Simulation summary

Ni3CuAl2 in No. 65, (100) slab, film thickness 5.2 Å by HSE12s (remark: doubtful: it includes the strain energy of another functional's geometry) → γ_surf 2.1 J/m^2
CaPtPdIn in No. 216, (110) slab, film thickness 9.4 Å by r²SCAN → γ_surf 0.6 J/m^2
HfFePtAl in No. 216, (110) slab, film thickness 4.4 Å by GGA-PBEsol → γ_surf 1.9 J/m^2
ordered Sr2.5Ca0.5Zn2 in No. 123, (110) slab, film thickness 8.2 Å by GGA-PBEsol → γ_surf 0.6 J/m^2
ordered Sr1.5Ca0.5Zn in No. 99, (110) slab, film thickness 8.1 Å by DFT-LDA (remark: doubtful: it includes the strain energy of another functional's geometry) → γ_surf 0.8 J/m^2
Pt3Pd7 in No. 12, (100) slab, film thickness 6.9 Å by r²SCAN → γ_surf 2.0 J/m^2
Hf2RuPdBi2 in No. 122, (010) slab, film thickness 9.0 Å by HISS+SOC (remark: doubtful: it includes the strain energy of another functional's geometry) → γ_surf 1.4 J/m^2
RbCaCl3 in P4/mbm, (101) surface, 6.5 Å film by r²SCAN → γ_surf 0.3 J/m^2
Hg2SiS4 in I-42m, (101) surface, 15.1 Å film by DFT-LDA (remark: doubtful: it includes the strain energy of another functional's geometry) → γ_surf 0.3 J/m^2
FeZn in No. 123, (110) slab, film thickness 7.1 Å by GGA-PBEsol → γ_surf 1.9 J/m^2
AgAu3Sn in No. 15, (001) slab, film thickness 9.7 Å by optB88-vdW (remark: doubtful: it includes the strain energy of another functional's geometry) → γ_surf 0.8 J/m^2
ordered Ga0.8Al0.2Sb in No. 119, (100) slab, film thickness 4.3 Å by DFT-LDA (remark: doubtful: it includes the strain energy of another functional's geometry) → γ_surf 0.6 J/m^2